Calculated properties

Q: What does PBEsol+SOC give for Sc2 Si1 Te1 [R-3m, no. 166]?
A: The plasma energy (a) is 3.0 eV and the plasma energy (c) is 2.6 eV.

Task: estimate the r2SCAN meta-GGA result for Sc2Rh5ZnB2 [P4/mbm].
Answer: plasma energy 3.2 eV, root mean square Fermi speed 0.34 ×10⁶ m/s, states of both spins at Fermi level 0.43 per eV per atom, electron phonon coupling lambda 0.33, transport electron phonon coupling 0.32 and phonon energy below which half of the transport coupling lies 17 meV

Q: What does r2SCAN meta-GGA give for Ca3Pd2 [R-3]?
A: The plasma energy is 2.7 eV, the root mean square Fermi speed is 0.44 ×10⁶ m/s, the coupling weighted logarithmic mean phonon energy is 11 meV, the coupling weighted root mean square phonon energy is 14 meV, the lambda times mean square phonon energy is 28 meV² and the phonon energy below which half of lambda lies is 10 meV.

Q: What does r2SCAN meta-GGA give for La1 Mg6 Zn6 [Immm, no. 71]?
A: The plasma energy is 4.8 eV, the root mean square Fermi speed is 0.81 ×10⁶ m/s, the states of both spins at Fermi level is 0.26 per eV per atom, the electron phonon coupling lambda is 0.25, the transport electron phonon coupling is 0.25 and the phonon energy below which half of the transport coupling lies is 13 meV.

Task: estimate the r2SCAN meta-GGA result for As1 Ni1 P1 Zr2 [P63/mmc, no. 194].
Answer: plasma energy 2.3 eV, root mean square Fermi speed 0.46 ×10⁶ m/s, coupling weighted logarithmic mean phonon energy 18 meV, coupling weighted root mean square phonon energy 21 meV, lambda times mean square phonon energy 85 meV² and phonon energy below which half of lambda lies 19 meV

Q: What does PBEsol+SOC give for LuAgSn [P-62m]?
A: The plasma energy (a) is 1.6 eV and the plasma energy (c) is 2.6 eV.

Q: What does r2SCAN meta-GGA give for B6 La1 [Pm-3m, no. 221]?
A: The plasma energy is 5.5 eV, the root mean square Fermi speed is 1.02 ×10⁶ m/s, the states of both spins at Fermi level is 0.11 per eV per atom, the electron phonon coupling lambda is 0.23, the transport electron phonon coupling is 0.24 and the phonon energy below which half of the transport coupling lies is 14 meV.
When it is measured, the plasma energy is 4.2 eV (single crystal, conduction electrons, free-electron part of permittivity zero, Kramers-Kronig of reflectivity) and the electron–phonon coupling constant is 0.33 (by McMillan's formula, from superconducting transition temperature).

Q: What does r2SCAN meta-GGA give for Mg1 Pr1 [Pm-3m, no. 221]?
A: The plasma energy is 3.5 eV, the root mean square Fermi speed is 0.36 ×10⁶ m/s, the coupling weighted logarithmic mean phonon energy is 9.9 meV, the coupling weighted root mean square phonon energy is 14 meV, the lambda times mean square phonon energy is 100 meV² and the phonon energy below which half of lambda lies is 9.0 meV.

Task: estimate the PBEsol+SOC result for ordered W0.5Mo0.5 [Cmmm, no. 65].
Answer: plasma energy 7.8 eV, root mean square Fermi speed 0.85 ×10⁶ m/s, coupling weighted logarithmic mean phonon energy 21 meV, coupling weighted root mean square phonon energy 23 meV, lambda times mean square phonon energy 180 meV² and phonon energy below which half of lambda lies 22 meV

Q: What does DFT (PBEsol) give for B1 Co6 Ge2 [Amm2, no. 38]?
A: The plasma energy (carriers by spin, each) is 1.4 eV, the states at Fermi level (carriers by spin, each) is 0.51 per eV per atom, the electron phonon coupling lambda (carriers by spin, each) is 0.56 and the transport electron phonon coupling (carriers by spin, each) is 0.69.

Q: What does PBEsol+SOC give for TaRu3 [P-6m2]?
A: The plasma energy (a) is 6.8 eV and the plasma energy (c) is 4.2 eV.

Q: What does r2SCAN meta-GGA give for C1 Mo1 Ta1 [P4/nmm, no. 129]?
A: The plasma energy is 6.0 eV, the root mean square Fermi speed is 0.54 ×10⁶ m/s, the states of both spins at Fermi level is 0.61 per eV per atom, the electron phonon coupling lambda is 1.17, the transport electron phonon coupling is 1.26 and the phonon energy below which half of the transport coupling lies is 16 meV.